{"compound": "beta-dimagnesium silicide", "system": "+2% biaxial strain in the (111) plane", "method": "AM05", "computed band gap [eV]": 0.00, "experimental value": "unstrained Mg2Si (antifluorite, Fm-3m): band gap = 0.77 eV (0 K, indirect)"}
{"compound": "HfSnS3Se", "space_group": "Pm", "system": "on the lattice of TiSnS3Se", "method": "r²SCAN+D3(BJ)", "remark": "without LO-TO splitting", "highest zone-center phonon [cm⁻¹]": 343}
{"compound": "YLuAl2O6", "space_group": "R-3", "method": "GGA-PBEsol", "volume [Å³ per atom]": 12.4}
{"compound": "Cd4HgSe5", "space_group": "I-4m2", "method": "Stillinger-Weber (force field)", "bulk modulus [GPa]": 53}
{"compound": "MnCu4In", "space_group": "F-43m", "method": "LDA", "magnetic moment [μB per atom]": 0.65}
{"compound": "SrZn2InSi", "space_group": "C2", "method": "OFR2", "volume [Å³ per atom]": 20.8}
{"compound": "TiCu2Ir", "space_group": "Pmm2", "method": "r²SCAN", "electron-phonon coupling constant λ": 0.424, "electrons' mean free path at 300 K [nm]": 6.173}
{"compound": "1T-tantalum disulphide", "system": "+3.6% uniaxial strain along [11-20], other dimensions held", "method": "optB88-vdW", "lowest optical phonon at the zone centre (negative if imaginary) [cm⁻¹]": 189.8}
{"compound": "MgAl2TiO6", "space_group": "R3", "system": "-3.6% uniaxial strain along [0001]", "method": "MACE-MPA-0 (machine-learned potential)", "remark": "without LO-TO splitting", "highest zone-center phonon [cm⁻¹]": 718}
{"compound": "YScIn2N4", "space_group": "P4mm", "system": "+1% biaxial strain in the (001) plane", "method": "r²SCAN", "remark": "without LO-TO splitting", "highest zone-center phonon [cm⁻¹]": 634}
{"compound": "NaLiCdO2", "space_group": "P3m1", "system": "+1.5% biaxial strain in the (11-20) plane", "method": "GGA-PBEsol", "volume [Å³ per atom]": 12.6}
{"compound": "ZrPd4Pt4", "space_group": "Cm", "method": "HSE03", "computed band gap [eV]": 0.00}